DFT results

reaction HCOOH* → HCO* + OH* on Rh(111) precovered with 2.5 Me-amd per nm², 1.57 nm² cell, Me-amd: N,N'-dimethylacetamidinate / RPBE//rev-vdW-DF2 (remark: the barrier may be too high, as the path starts above the reactants' lowest state; any barrier to entering the layer is left out) / apparent activation energy relative to the gas-phase reactant 0.99 eV